Calculations on In<sub>2</sub>ZrSe<sub>3</sub> (P2<sub>1</sub>/m) with r2SCAN+rVV10 yield a m*<sub>h</sub>,∥c of 0.18 m0, a b-axis hole mass m<sub>h</sub>,b of 0.84 m0 and a hole effective mass perpendicular to the bc plane of 0.89 m0. With r²SCAN, we obtain for Sr<sub>2</sub>LaMg<sub>2</sub>In<sub>2</sub> (R-3m) a shortest Mg–In distance of 2.92 angstrom, a shortest La–Mg distance of 3.36 angstrom and a shortest Sr–In distance of 3.58 angstrom.